ordered Bi$_{2}$S$_{0.5}$TeSe$_{1.5}$ in Cm by LDA (remark: doubtful: it includes the strain energy of another functional's geometry) → mixing energy relative to Bi$_{4}$STe$_{5}$ and Bi$_{4}$SSe$_{5}$ in the Cm structure 9.440 meV atom⁻¹